DFT results

According to HSEsol, ZnSn₃O₄ [Pmm2] (pressurized to 4.5 GPa) (remark: doubtful: the step to a band edge, which was taken from another method's bands, may not hold here) has a calculated smallest direct gap of 1.993 eV.